First-principles data

Ba3Ru2O8 (space group R-3m) by DFT-r2SCAN => spin polarisation near the Fermi level -88.92 %, largest spin moment on one atom 0.573 μB
TlNi3O6 (space group C2/m), (010) surface, 12.7 Å film by r²SCAN+rVV10 => largest spin moment on one atom 0.816 μB